First-principles data

crystal & symmetry & system & method & result \\
\hline
tetragonal CuNiSi₂Th & I4̄m2 & (103) facet, ISPIN = 1 & GGA-PBEsol & γ_surf 1.63 J m⁻² \\
monoclinic Au₃Co₂FeO₆ & C2/m & - & r²SCAN+U & calculated E_gap 0.66 eV \\
tetragonal BaCu₂SiTe₄ & I4̄2m & - & r²SCAN+rVV10 & calculated minimum direct energy gap 0.13 eV \\
Ag2GaVO2(AsO4)2 & Pna21 & - & r²SCAN+rVV10 & atomic volume 12.8 Å³ per atom \\
BiMnTiO5 & Pbam & temperature: 300 & Boltzmann equation in the hybrid HSE06 & average phonon linewidth as a percentage of frequency at 300 K from a BTE calculation at the HSE06 level 4.88 %; κC/(κP + κC) at 300 K (phonon BTE, HSE06) 35.01 % \\
tetragonal Ag₂KPS₄ & I4̄2m & - & revTPSS & crystallographic density Dx 3.81 g/cm3 \\
HgBi2 & P-3m1 & (01-11) surface & r²SCAN+rVV10 & WF 4.11 eV \\
Co4Mn5O10 & Cc & - & r²SCAN+U & atomic volume 11.9 Å³ per atom \\
tetragonal Al₂BeSe₄ & P4̄2m & - & ensemble Monte Carlo (on r²SCAN's valleys corrected by HSE06) & percentage fall in electron velocity from its maximum on doubling the field 14 %; electron peak velocity v_peak 1.19 10⁷ cm/s; field required for 90% of maximum electron velocity 170 kV/cm; longitudinal electron mobility (∥ E, Monte Carlo) 150 cm2/V·s; average electron energy at 100 kV/cm 0.066 eV; average electron velocity over the first 50 nm at 100 kV/cm 0.82 10⁷ cm/s \\
orthorhombic Ge₅N₈Zn₂ & Pmn2₁ & temperature: 300 & HSE06 hybrid DFT & κL along c at 300 K (HSE06, phonon BTE) 79.24 W/(m·K) \\
tetragonal B₂Fe₅Si & I4/mcm & - & r2SCAN meta-GGA & shear modulus 127 GPa; modulus of elasticity 316 GPa \\
tetragonal BeMgS₄Zn₂ & I4̄2m & - & r²SCANh & ΔHf -1.22 eV/atom \\
Mg4B6O12Te & I-43m & (411) surface & r2SCAN meta-GGA & γ_surf 1.12 J m⁻² \\
NbCoGe & Pnma & - & r2SCAN meta-GGA & compression modulus 189 GPa \\
tetragonal CuHg₂InTe₄ & I4̄2m & temperature: 300 & r2SCAN meta-GGA & proportion of the scattering of heat-conducting phonons due to four-phonon processes at 300 K with the r²SCAN meta-GGA 27 %; phonon mean free path at 50% cumulative lattice thermal conductivity at 300 K (BTE, r2SCAN) 36.3 nm \\
tetragonal CuLiO₂ & I4₁/amd & - & r²SCAN+U & total magnetic moment per atom 0.00 μ_B/atom \\
orthorhombic Au₃Sb₃Sc₂ & Imm2 & - & HSEsol & calculated E_gap 0.32 eV \\
zircon-type yttrium orthoarsenate & I4₁/amd & temperature: 300 & r2SCAN meta-GGA & phonon thermal conductivity κph in the direction where it is highest, from the Boltzmann equation with r2SCAN at 300 K 18.04 W/(m·K); average lattice thermal conductivity κL at 300 K without isotope scattering (Boltzmann transport equation, r2SCAN) 13.46 W/(m·K); four-phonon contribution to the total scattering rate of heat-carrying phonons at 300 K (BTE, r2SCAN) 5.3 %; phonon mean free path at 50% cumulative lattice thermal conductivity at 300 K (BTE, r2SCAN) 35.6 nm; κ_lat along the a axis at 300 K from the phonon Boltzmann equation in r2SCAN 11.15 W/(m·K); lattice thermal cond. κ_latt ∥ b (T = 300 K, r2SCAN, Boltzmann eq.) 11.15 W/(m·K) \\
monoclinic barium orthotellurate & P2₁/c & - & r2SCAN meta-GGA & calculated minimum direct energy gap 4.21 eV \\
behierite (tantalum orthoborate) & - & - & r2SCAN meta-GGA & total magnetic moment per atom 0.00 μ_B/atom \\
Bi4Te & Cm & - & r²SCAN+rVV10 & crystallographic density Dx 9.13 g/cm3; energy relative to competing phases 32 meV per atom; cohesion energy 2.58 eV/atom; DOS(EF) 0.072 per eV per atom \\
tetragonal bismuth oxytelluride & I4/mmm & (103) facet & r²SCAN+rVV10 & γ_surf 0.62 J m⁻² \\
trigonal As₄Ga₃GeKLa₂O₂ & P3m1 & temperature: 300 & Boltzmann equation in PET-MAD, on a structure that the potential relaxed and DFT didn't & wave-like tunneling fraction of κL at 300 K from the Boltzmann transport equation with a machine learning potential 3.21 %; fractional four-phonon scattering rate Γ4/Γ_tot of heat-carrying phonons at 300 K from the Boltzmann transport equation (BTE) using an ML interatomic potential 8.6 %; phonon mean free path at which the normalized cumulative κL reaches 0.5 (BTE with an MLFF, T = 300 K) 18.8 nm \\
tetragonal S₄Si₇ & I4̄2m & temperature: 300 & r2SCAN meta-GGA & phonon thermal conductivity κph in the direction where it is highest, from the Boltzmann equation with r2SCAN at 300 K 7.02 W/(m·K); average lattice thermal conductivity κL at 300 K without isotope scattering (Boltzmann transport equation, r2SCAN) 6.03 W/(m·K); four-phonon contribution to the total scattering rate of heat-carrying phonons at 300 K (BTE, r2SCAN) 34.7 %; phonon mean free path at 50% cumulative lattice thermal conductivity at 300 K (BTE, r2SCAN) 67.4 nm; κ_lat along the a axis at 300 K from the phonon Boltzmann equation in r2SCAN 5.46 W/(m·K); lattice thermal cond. κ_latt ∥ b (T = 300 K, r2SCAN, Boltzmann eq.) 5.46 W/(m·K) \\